DFT results

With r2SCAN+rVV10, we obtain for the Fm-3m Ag (111)/F-43m GaP (110) interface, coincidence cell 3 (remark: this method failed a lab check: work of separation) a W_sep of 1.23 J/m^2.
Calculations on Bi(0001) on Sc2Si2O7(111) (thortveitite structure) with r2SCAN+rVV10 (remark: this method failed a lab check: a work of adhesion's change between two substrates) yield a W_sep of 0.310 J/m^2, an effective work of adhesion min(W_sep, 2γ_metal) of 0.310 J/m^2 and a wetting angle θ of 90.3 °.
With r2SCAN+rVV10 with HSE06 band edges, we obtain for a Pm-3m YB6 (111)/I41/amd YPO4 (110) Schottky contact (remark: this method failed a lab check: a barrier's change between two metals on one substrate) a Schottky barrier height for electrons of 2.41 eV and a Schottky barrier height for holes of 5.46 eV.
With r2SCAN+rVV10 with HSE06 band edges, we obtain for PbI2 on HfSe3 a conduction band discontinuity ΔE_c (positive if higher in PbI2) of 0.382 eV.
Calculations on the Pm-3m YZn (111)/Fm-3m Al (111) interface, coincidence cell 2 with r2SCAN+rVV10 yield a W_sep of 2.27 J/m^2, a d_min (film–substrate) of 2.55 angstrom and a contact potential difference of -0.391 eV.
With r2SCAN, we obtain for the TaGe2–SiGe (110) interface an interfacial energy γ of 1.09 J/m^2.
Calculations on the Pa-3 RuSe2 (100)/F-43m InP (100) interface with r2SCAN+rVV10 yield a W_sep of 1.35 J/m^2, a d_min (film–substrate) of 2.51 angstrom and an interface dipole of 0.472 eV.
With r2SCAN+rVV10 with HSE06 band edges, we obtain for a film of Fm-3m SrO (100) on P63/mmc BN (0001) a valence band discontinuity ΔE_v (positive if higher in SrO) of 2.17 eV and a conduction band discontinuity ΔE_c (positive if higher in SrO) of 1.42 eV.
Calculations on the I4/mcm Zr2Ni (110)/I4/mmm Sr2ZnN2 (001) interface, coincidence cell 3 with r2SCAN+rVV10 (remark: this method failed a lab check: work of separation) yield a W_sep of 2.11 J/m^2.
Calculations on Au (111) in contact with orthorhombic perovskite-structured LaScO3 (001) with r2SCAN+rVV10 (remark: this method failed a lab check: a work of adhesion's change between two substrates) yield a W_sep of 0.860 J/m^2, an effective work of adhesion min(W_sep, 2γ_metal) of 0.857 J/m^2 and a wetting angle θ of 107 °.
Calculations on Pnnm RuAs2(010) on I-42d ZnCN2(110), fit 2 with r2SCAN+rVV10 yield a W_sep of 0.513 J/m^2, a d_min (film–substrate) of 2.01 angstrom and an interface dipole of -0.321 eV.
Calculations on InNbO3 (Fd-3m) with r2SCAN yield a shear modulus G of 77 GPa and a Young modulus of 193 GPa.
Calculations on the Ir3Ni/a-Al2O3 interface with r2SCAN (remark: a learned potential made the glass) yield a work function Φ of the detached electrode of 4.91 eV and a work of separation with slabs frozen at the interface geometry of 1.44 J/m^2.
Calculations on the Fm-3m NbN (100)/Pnma CaSc2O4 (001) interface with r2SCAN+rVV10 (remark: this method failed a lab check: work of separation) yield a W_sep of 1.94 J/m^2.
With r2SCAN+rVV10, we obtain for the Fm-3m Pd (100)/R-3m LaCuO2 (01-12) interface (remark: this method failed a lab check: work of separation) a W_sep of 1.52 J/m^2.
Calculations on the P-6m2 LiPd (10-10)/P2/c YTaO4 (010) interface with r2SCAN+rVV10 yield a d_min (film–substrate) of 1.90 angstrom and an interface dipole of 0.550 eV.